DFT results

According to PET-OMAD-S (machine-learned potential), the (11-20) rhombohedral Pt2Cu3Al2 surface in R3m (4.1 Å film) has a surface formation energy of 1.78 J m⁻². At the MACE-MPA-0 (machine-learned potential) level, S substituting for P (site 1 of 2) in In3NPAs in Cm (1 in 6) shows a substitution energy of -0.47 eV. At the DFT (PBEsol) level, FeCoSi in Pnma shows an electronic DOS in a window of about ±0.4 eV centered on the Fermi energy of 1.130 states/eV per atom, a DOS spin polarization near E_F of -28.68 % and a largest atomic spin magnetic moment of 1.464 μ_B. At the DFT (LDA) level, orthorhombic Sr2Pt5Ag5 in Pmmm shows an electronic DOS in a window of about ±0.4 eV centered on the Fermi energy of 0.402 states/eV per atom.